Simulation summary

Q: What does r²SCAN give for Y$_3$PdZn$_3$Ge$_2$ (P-62m, No. 189)?
A: The mean Bader charge on yttrium atoms is 1.64 e, the mean Bader charge on palladium atoms is -1.36 e, the mean Bader charge on zinc atoms is -0.11 e and the mean Bader charge on germanium atoms is -1.62 e.